Calculated properties

When Pb$_2$Si$_3$C$_2$Ge$_3$ (R3m) (at the lattice parameters of Hf$_2$Si$_3$C$_2$Ge$_3$) is calculated with PBEsol, the electronic density of states near the Fermi level (within about 0.2 eV) is 0.233 states/eV per atom.

When Hf$_5$Ni$_3$ (P4/mmm) (at the lattice parameters of Ti$_5$Ni$_3$) is calculated with HLE17, the electronic density of states near the Fermi level (within about 0.2 eV) is 0.896 states/eV per atom.

When 1T-NbSe2 (P-3m1) (+2.4% uniaxial strain along [1-100]) is calculated with HSE06+D3(BJ), the electronic density of states near the Fermi level (within about 0.2 eV) is 0.531 states/eV per atom and the Fermi-surface average of v$_F$ is 5.209 10⁵ m/s.

When Nb5Te2 (I4/mmm) is calculated with rVV10, the electronic density of states near the Fermi level (within about 0.2 eV) is 0.951 states/eV per atom, the arithmetic mean of the Voigt and Reuss shear moduli is 23.44 GPa, the Hill-averaged Young's modulus is 63.37 GPa, the C$_{11}$ is 164.2 GPa, the C$_{12}$ is 72.77 GPa and the C$_{13}$ is 38.95 GPa.

We ran r2SCAN on RbAgBr$_3$ (I4/m) and found that its electronic density of states near the Fermi level (within about 0.2 eV) is 0.224 states/eV per atom.

When ZrGa2-type TiAl$_2$ is calculated with N12, the electronic density of states near the Fermi level (within about 0.2 eV) is 0.435 states/eV per atom.

When Ru$_3$Pt$_2$Ag (Cm) (+0.5% biaxial strain parallel to (001)) is calculated with r2SCAN, the electronic density of states near the Fermi level (within about 0.2 eV) is 1.106 states/eV per atom, the E$_{strain}$ is 1.095 meV per atom and the mean biaxial stress (tension positive) is 2.353 GPa.

We ran optB88-vdW on Ni$_2$Ag$_2$In$_5$Bi (P3m1) (+3% biaxial strain parallel to (0001)) and found that its electronic density of states near the Fermi level (within about 0.2 eV) is 0.475 states/eV per atom.

We ran r2SCAN on LuZn$_2$ (P6/mmm) and found that its electronic density of states near the Fermi level (within about 0.2 eV) is 0.486 states/eV per atom and its Fermi-surface average of v$_F$ is 6.803 10⁵ m/s.

When SrMgHg2In2 (P-3m1) (on the lattice of SrMgAg2In2) is calculated with r2SCAN+SOC, the electronic density of states near the Fermi level (within about 0.2 eV) is 0.309 states/eV per atom.

When Ir$_3$Co$_4$ (R3m) is calculated with HSE06, the electronic density of states near the Fermi level (within about 0.2 eV) is 0.474 states/eV per atom, the spin polarization near the Fermi level is -26.73 % and the largest local spin magnetic moment μ$_{spin}$ is 2.184 μ_B.

When Co$_4$NiCu$_5$ (P3m1) is calculated with r2SCAN, the electronic density of states near the Fermi level (within about 0.2 eV) is 0.581 states/eV per atom, the spin polarization near the Fermi level is -50.26 % and the largest local spin magnetic moment μ$_{spin}$ is 1.975 μ_B.

We ran rev-vdW-DF2 on TiSe$_3$ (Cmcm) (+2.4% biaxial strain parallel to (010), zero out-of-plane strain) and found that its electronic density of states near the Fermi level (within about 0.2 eV) is 0.163 states/eV per atom, its E$_{strain}$ is 6.982 meV per atom and its mean biaxial stress (tension positive) is 2.326 GPa.

When A15 Nb$_3$Sn (+1.6% [001] uniaxial strain) is calculated with HISS, the electronic density of states near the Fermi level (within about 0.2 eV) is 0.840 states/eV per atom, the E$_{strain}$ is -2.966 meV per atom and the σ$_{uniaxial}$ (tensile > 0) is 1.052 GPa.

We ran PBEsol on Sc3CoGa (P63/mmc) and found that its electronic density of states near the Fermi level (within about 0.2 eV) is 0.861 states/eV per atom.

When Pd$_5$Mn$_2$Sb (I4/mmm) is calculated with r2SCAN (remark: not the ground state), the electronic density of states near the Fermi level (within about 0.2 eV) is 0.407 states/eV per atom, the spin polarization near the Fermi level is 4.74 % and the largest local spin magnetic moment μ$_{spin}$ is 4.101 μ_B.

When CuAl2-type FeSn$_2$ (-2.4% biaxial strain parallel to (001)) is calculated with r2SCAN+rVV10, the electronic density of states near the Fermi level (within about 0.2 eV) is 0.429 states/eV per atom, the spin polarization near the Fermi level is -10.34 % and the largest local spin magnetic moment μ$_{spin}$ is 2.207 μ_B. Experimentally, unstrained FeSn2 (tetragonal, I4/mcm) has an ordered moment of 1.6 μB (for Fe, neutron diffraction).

We ran LDA on IrCo$_3$Al$_4$ (P4/mmm) and found that its electronic density of states near the Fermi level (within about 0.2 eV) is 0.469 states/eV per atom.

We ran PBEsol on Fe$_4$GaGe$_3$ (R3) and found that its electronic density of states near the Fermi level (within about 0.2 eV) is 0.837 states/eV per atom, its spin polarization near the Fermi level is -70.70 % and its largest local spin magnetic moment μ$_{spin}$ is 1.401 μ_B.

We ran PBEsol on AgCu$_5$ (P$\bar{6}$2m) and found that its electronic density of states near the Fermi level (within about 0.2 eV) is 0.313 states/eV per atom.

We ran AM05 on Sc4In3Te (Cmmm) and found that its electronic density of states near the Fermi level (within about 0.2 eV) is 0.700 states/eV per atom.

When IrAl3 (P63/mmc) is calculated with rSCAN, the electronic density of states near the Fermi level (within about 0.2 eV) is 0.209 states/eV per atom.

When TiRuCN (R3m) is calculated with LAK, the electronic density of states near the Fermi level (within about 0.2 eV) is 0.575 states/eV per atom and the Fermi-surface average of v$_F$ is 2.773 10⁵ m/s.

We ran HSE06 on MgPtNiIn (F-43m) (at 8 GPa) and found that its electronic density of states near the Fermi level (within about 0.2 eV) is 0.349 states/eV per atom and its Fermi-surface average of v$_F$ is 9.696 10⁵ m/s.